First-principles data

Mg4MnRu3Al4 in Immm | MACE-MPA-0 (machine-learned potential) | formation energy: -0.17 eV/atom
AuSbS2 in Pm | BEEF-vdW | formation energy: -0.08 eV/atom
HfV2MoO6 in R3 | r2SCAN+D3(BJ) (remark: doubtful: it includes the strain energy of another functional's geometry) | formation energy: -2.66 eV/atom
Ba3Sr3B2P2O6 in P-6m2 | MS-PBEl | formation energy: -2.30 eV/atom
Ti3Cu4Ga2 in P-62m | vdW-DF3-opt1 | formation energy: -0.26 eV/atom
Ta2NbC2Si in I4mm | HSE06 | formation energy: -0.42 eV/atom
V2CSn in R-3m | r2SCAN | formation energy: -0.39 eV/atom
SrCu4As2 in R-3m | PET-OMat-S (machine-learned potential) | formation energy: -0.34 eV/atom
Tl3H2F in I4/mmm | TPSS (remark: doubtful: it includes the strain energy of another functional's geometry) | formation energy: -0.23 eV/atom
ordered MgAgGaSe0.5S2.5 in P1 | optPBE-vdW | formation energy: -0.90 eV/atom
Ta2Al3 in Fdd2 | PET-OMAD-S (machine-learned potential) | formation energy: -0.23 eV/atom [experiment: Ta2Al3 (phase not stated): formation enthalpy -94.6 kJ/mol (298 K, Knudsen effusion mass spectrometry)]
TiNbAu in P-3m1 | LDA | formation energy: -0.29 eV/atom